Relaxed structures from a DFT study of the aqueous cleavage of the Si-Si bond of SiH3-SiH3 (a cluster model of silicon) by F⁻; 6 further explicit waters

They can include metastable forms and fragments. Learned potentials proposed many of the starting structures.

The reactants' complex (1 F, 18 H, 6 O and 2 Si atoms, charge -1, singlet), relaxed in B3LYP-D4 in a continuum of water:
27
pbc="F F F"
Si -1.653 1.657 1.793
Si -1.796 3.163 -0.002
F -0.516 -0.514 -0.822
O 2.695 -2.584 1.067
O 0.021 -2.047 1.204
O -3.043 -0.228 -1.435
O 0.994 -1.937 -2.519
O 3.295 -0.955 -1.122
O 1.507 1.13 -0.599
H -2.519 0.47 1.575
H -2.11 2.341 3.034
H -0.254 1.204 2.005
H -0.974 4.368 0.292
H -1.321 2.568 -1.275
H -3.207 3.599 -0.179
H 1.719 -2.419 1.136
H 2.776 -3.525 0.852
H -0.214 -1.438 0.449
H -0.194 -1.551 2.008
H -2.086 -0.323 -1.183
H -3.506 -0.116 -0.592
H 0.368 -1.442 -1.939
H 1.869 -1.683 -2.156
H 3.156 -1.548 -0.347
H 2.752 -0.16 -0.913
H 1.543 1.415 0.326
H 0.697 0.554 -0.657

The products' complex (1 F, 18 H, 6 O and 2 Si atoms, charge -1, singlet), relaxed in B3LYP-D4 in a continuum of water:
27
pbc="F F F"
Si 0.306 1.787 -0.27
Si -2.387 0.163 -2.801
F 1.882 1.576 -1.227
O 2.943 -0.84 -1.099
O -1.168 2.002 0.741
O 1.249 -0.237 3.082
O -1.389 -0.159 2.356
O -0.978 -2.332 0.623
O 1.713 -2.097 1.045
H 1.151 1.915 0.946
H -0.088 0.44 -0.771
H 0.021 2.961 -1.141
H -1.195 0.669 -3.522
H -2.07 -1.133 -2.153
H -3.496 -0.036 -3.768
H 2.59 0.084 -1.16
H 3.896 -0.737 -0.96
H -2.808 1.146 -1.773
H -1.983 2.059 0.219
H 0.277 -0.177 2.884
H 1.606 0.608 2.767
H -1.364 0.645 1.769
H -1.345 -0.922 1.736
H 0.011 -2.278 0.692
H -1.183 -2.046 -0.28
H 1.646 -1.428 1.766
H 2.163 -1.634 0.299

An intermediate (1 F, 18 H, 6 O and 2 Si atoms, charge -1, singlet), relaxed in B3LYP-D4 in a continuum of water:
27
pbc="F F F"
Si -0.925 -0.897 1.753
Si -2.783 -0.019 0.608
F -1.007 0.769 2.754
O -0.57 0.46 -2.363
O -0.158 -2.138 -1.614
O 3.015 0.151 0.002
O -0.146 2.894 1.482
O 2.564 -2.087 -1.513
O 1.071 1.962 -0.823
H -0.863 -2.238 0.949
H -1.131 -1.574 3.065
H 0.459 -0.489 1.384
H -2.52 1.335 0.042
H -3.948 0.138 1.529
H -3.257 -0.868 -0.524
H -0.012 1.04 -1.777
H -1.47 0.81 -2.287
H -0.372 -1.203 -1.862
H -0.44 -2.222 -0.679
H 2.872 -0.661 -0.547
H 2.717 -0.103 0.89
H -0.462 2.105 1.998
H 0.502 3.329 2.056
H 2.877 -1.981 -2.424
H 1.574 -2.135 -1.584
H 1.771 1.335 -0.521
H 0.644 2.289 0.005

An intermediate (1 F, 18 H, 6 O and 2 Si atoms, charge -1, singlet), relaxed in B3LYP-D4 in a continuum of water:
27
pbc="F F F"
Si -1.241 1.675 -0.852
Si -1.732 1.851 2.649
F -0.571 1.499 -2.361
O 0.714 -2.324 0.616
O 0.96 -0.02 2.192
O -1.402 -2.436 -1.112
O 0.105 -1.218 -3.091
O 2.309 1.024 0.018
O 2.352 -1.352 -1.425
H -2.654 1.984 -1.142
H -1.021 0.368 -0.219
H -0.487 2.793 -0.257
H -2.296 1.966 1.219
H -1.802 3.347 2.949
H -3.066 1.477 3.294
H 1.359 -2.066 -0.085
H 0.713 -1.551 1.225
H 0.159 0.544 2.441
H 1.46 -0.128 3.016
H -1.586 -3.374 -1.268
H -0.695 -2.423 -0.415
H -0.492 -1.669 -2.446
H -0.138 -0.279 -3.028
H 3.173 1.352 0.308
H 1.866 0.705 0.842
H 1.617 -1.275 -2.078
H 2.396 -0.469 -0.988

An intermediate (1 F, 18 H, 6 O and 2 Si atoms, charge -1, singlet), relaxed in B3LYP-D4 in a continuum of water:
27
pbc="F F F"
Si -2.802 1.666 -1.266
Si 3.322 0.051 -1.361
F -3.885 2.686 -2.086
O 1.962 -0.559 2.037
O 0.259 -1.172 -1.534
O -2.194 -1.43 1.562
O 0.253 -2.474 0.977
O -1.406 0.445 -0.2
O 0.434 1.672 1.48
H -1.56 2.196 -1.864
H -3.331 0.385 -1.779
H -3.172 2.072 0.106
H 3.617 1.548 -1.432
H 4.563 -0.416 -2.119
H 3.906 -0.161 0.043
H 1.425 0.258 1.892
H 2.672 -0.491 1.371
H 1.202 -0.795 -1.579
H 0.057 -1.484 -2.43
H -1.314 -1.882 1.459
H -2.207 -1.103 2.475
H 0.883 -1.843 1.403
H 0.245 -2.182 0.04
H -0.811 -0.119 -0.77
H -1.802 -0.192 0.458
H -0.254 1.301 0.879
H -0.06 2.024 2.237
